Computed values

Task: estimate the harmonic transition-state theory on rev-vdW-DF2 result for the reaction IrO(MeCp)* → Ir(MeCp)* + O* on Ir(100) (remark: this method missed its lab check on barriers; an adsorbate's ring lies on the surface, and has nearly left its metal).
Answer: log10 of the forward rate constant in s⁻¹ (200 °C) 6.2, log10 of the forward rate constant in s⁻¹ (300 °C) 7.3 and log10 of the forward rate constant in s⁻¹ (400 °C) 8.1

Task: estimate the TASK result for 4 H added to a Si vacancy near the interface of a-SiO₂ deposited on a-InGaZnO₄ (a-SiO₂ side of interface 1, d = 1.8 Å) (remark: one site in one model; shallow levels aren't counted).
Answer: stable charge with the Fermi level at the VBM of amorphous InGaZnO4 1 e and stable charge with the Fermi level at the CBM of amorphous InGaZnO4 0.00 e

Q: What does r²SCAN+rVV10 give for the band of the rock of CH3 bonded to N (mixed with the antisymmetric deformation of CH3 bonded to N; the highest in wavenumber of 3 such; one mode per cell) at the reacting site after the step N-Hf(NH2)(NMe2)2* + NH3 → N-Hf(NH2)2(NMe2)* + HNMe2 (earlier: Hf(NMe2)4 binds at N-H and loses NMe2 as HNMe2, then NH3 replaces the grafted group's NMe2 with NH2, releasing HNMe2) on β-Si₃N₄(0001) with surface densities of 6.0 nm⁻² for NH₂ and 6.0 nm⁻² for NH (in-plane cell area of 1.5 nm²) (remark: the product may have lower forms)?
A: The share of the named motion in the band is 70 %.

Q: What does r²SCAN+rVV10 give for diamond(111), with one H on each top C atom, after adsorbing 2.3 H per nm² (surface area of 0.88 nm² per cell) (remark: a rebuilt layer, which a real surface needn't reach; from a provisional projection)?
A: The mean H-C ICOHP (added H bonded to 1 C) is -9.29 eV and the mean H-C bond order ICOBI (added H bonded to 1 C) is 0.88.